| Compound | Space group | Method | E_f (5 nm NP, from slabs relaxed by MLIP, not DFT) [eV per atom] |
|---|---|---|---|
| V2GdO4 | Pnma | r²SCAN+rVV10, with faces that a learned potential relaxed and DFT didn't | -2.841 |
| Sc3As2 | Pnma | r²SCAN, with faces that a learned potential relaxed and DFT didn't | -1.096 |
| Ga2MgSiN4 | Pmn21 | r²SCAN, with faces that a learned potential relaxed and DFT didn't | -0.794 |
| Mn2Fe3Ga3 | Cm | r²SCAN, with faces that a learned potential relaxed and DFT didn't | 0.072 |